Calculated properties

Formula, Symmetry, System, Theory, Remark, Result
CaCu2S2, "P-3m1, #164", "(11-20) surface, d_slab = 7.7 Å", DFT-LDA, -, computed minimum direct band gap 1.062 eV
La6GeBi2Te3, "C2/m, #12", "neutral germanium on the tellurium site (site 2 of 2), relative to the pure elements, supercell of 36 atoms", DFT (PBEsol), -, defect formation enthalpy ΔH_f 1.64 eV
Sc3RuGa2Al3, P-62m, -, HISS, -, density of states within about 0.4 eV of the Fermi energy 0.380 states/eV per atom
SrCu2Sn, "R-3m, #166", -, PET-MAD-S 1.6 (machine-learned potential), -, elastic stiffness coefficient c44 15.67 GPa; ν_VRH 0.298; longitudinal wave speed c_L in a polycrystal 3.910 km/s; polycrystalline shear wave velocity 2.098 km/s; Debye characteristic temperature from elastic data 245.6 K
Sr5Sn3, "Fmmm, #69", "neutral hydrogen interstitial, supercell size: 32 atoms, chemical potential limit: Sn-rich", AM05, doubtful: it includes the strain energy of another functional's geometry, defect formation enthalpy ΔH_f -0.57 eV
Hf2Ti5N7, R-3m, "P substituting for N (site 4 of 4), 14.3% P", HSE06 hybrid DFT, -, density of states within about 0.4 eV of the Fermi energy 0.347 states/eV per atom
La6ZrO12, R-3, "neutral Zr-on-La antisite, 38-atom cell, from the pure elements", r²SCAN+rVV10, -, defect formation enthalpy ΔH_f -2.43 eV
Zn2Si2Bi3Sb, P1, -, DFT (PBEsol), -, atomic volume 29.2 Å3/atom
Zr2ZnN, "R-3m, #166", "hafnium at the zirconium position, sublattice concentration 1/14", AM05, doubtful: it includes the strain energy of another functional's geometry, ΔE_sub -0.03 eV
BaMgY2O5, "Immm, #71", -, HSE12, -, computed band-gap energy 4.95 eV
BaVAsO6, P312, "(11-20) surface, 5.0 Å film", HSE06 hybrid DFT, -, computed minimum direct band gap 4.763 eV
Sc2C, P-3m1, "Fe substituting for Sc, 1 in 18", r2SCAN meta-GGA, "doubtful: the cells may be in different spin or electronic states, so their differences needn't come from the stated change", ΔE_sub 1.39 eV
LaCu4AsP2, "P4/nmm, #129", -, r²SCAN+D3(BJ)-ATM, -, density of states within about 0.4 eV of the Fermi energy 0.168 states/eV per atom
ZnIn7, "Fm-3m, #225", "magnesium at the zinc position, sublattice concentration 1/4", HISS, doubtful, density of states within about 0.4 eV of the Fermi energy 0.465 states/eV per atom
Pt6Te7I, Pm, middle pair, HSE06 hybrid DFT, doubtful: it includes the strain energy of another functional's geometry, energy of the pair relative to the two isolated defects 0.021 eV
Ca2Ni3CuGa4, "P-4m2, #115", "neutral nickel vacancy (5-fold site), relative to the pure elements, supercell of 30 atoms", r2SCAN meta-GGA, -, defect formation enthalpy ΔH_f 0.76 eV